{"compound": "WMoSe6", "space_group": "No. 38", "method": "RPBE", "remark": "doubtful: it includes the strain energy of another functional's geometry", "formation energy [eV atom⁻¹]": 0.2}
{"compound": "Li2Ti3NbO8", "space_group": "No. 166", "method": "PBE", "formation energy [eV atom⁻¹]": -2.7}
{"compound": "HgZn3S3Se", "space_group": "No. 156", "method": "LDA", "remark": "doubtful: it includes the strain energy of another functional's geometry", "formation energy [eV atom⁻¹]": -0.6}
{"compound": "Y2ScInN4", "space_group": "R-3m", "method": "PBEsol", "formation energy [eV atom⁻¹]": -1.4}
{"compound": "Mg2CdCaO4", "space_group": "No. 8", "method": "PW91", "remark": "doubtful: it includes the strain energy of another functional's geometry", "formation energy [eV atom⁻¹]": -2.3}
{"compound": "Sr2HfTiO6", "space_group": "No. 25", "method": "PBEsol", "formation energy [eV atom⁻¹]": -3.4}
{"compound": "FeRuCo6Si8", "space_group": "R3", "method": "PBEsol", "formation energy [eV atom⁻¹]": -0.7}
{"compound": "HfSnSi2O8", "space_group": "No. 119", "method": "LAK", "formation energy [eV atom⁻¹]": -3.0}
{"compound": "Al2B3As5", "space_group": "No. 160", "method": "PBEsol", "formation energy [eV atom⁻¹]": 0.0}
{"compound": "HfZrTi2O8", "space_group": "I-4m2", "method": "PBE", "formation energy [eV atom⁻¹]": -3.2}
{"compound": "SnSi3Ge4", "space_group": "No. 156", "method": "PET-OMAD-S (machine-learned potential)", "formation energy [eV atom⁻¹]": 0.1}
{"compound": "SrCaTi2O6", "space_group": "No. 225", "method": "PBEsol", "formation energy [eV atom⁻¹]": -3.2}
{"compound": "MnNbSi2", "space_group": "No. 4", "method": "r2SCAN", "remark": "doubtful: it includes the strain energy of another functional's geometry", "formation energy [eV atom⁻¹]": -0.3}
{"compound": "rock salt GaTe", "space_group": "No. 225", "method": "LDA", "formation energy [eV atom⁻¹]": -0.2, "measured": "GaTe (C2/m): formation enthalpy -78.8 kJ/mol (298 K, calorimetry)"}
{"compound": "In4AlGaS6", "system": "nanosheet", "method": "MACE-MPA-0 (machine-learned potential)", "formation energy [eV atom⁻¹]": -0.6}
{"compound": "HfSi2N4", "space_group": "No. 9", "method": "LDA", "remark": "doubtful: it includes the strain energy of another functional's geometry", "formation energy [eV atom⁻¹]": -1.4}
{"compound": "YPt2InBi", "space_group": "No. 129", "method": "r2SCAN", "formation energy [eV atom⁻¹]": -0.6}
{"compound": "Zr2P", "space_group": "No. 189", "method": "SevenNet-0 (machine-learned potential)", "formation energy [eV atom⁻¹]": -1.0}
{"compound": "PtNi3Ge4", "space_group": "No. 6", "method": "PW91", "remark": "doubtful: it includes the strain energy of another functional's geometry", "formation energy [eV atom⁻¹]": -0.3}
{"compound": "Ge2S3Se", "space_group": "No. 156", "method": "optB88-vdW", "formation energy [eV atom⁻¹]": -0.3}
{"compound": "Ge2N2O", "space_group": "No. 36", "method": "PW91", "remark": "doubtful: it includes the strain energy of another functional's geometry", "formation energy [eV atom⁻¹]": -0.5}
{"compound": "La2YScO6", "space_group": "No. 6", "method": "r2SCAN", "remark": "doubtful: it includes the strain energy of another functional's geometry", "formation energy [eV atom⁻¹]": -3.7}
{"compound": "NaP2BiSe6", "space_group": "No. 4", "method": "PBE", "formation energy [eV atom⁻¹]": -0.4}
{"compound": "Ag3Ni3Sn2", "space_group": "No. 160", "method": "PBEsol", "formation energy [eV atom⁻¹]": 0.1}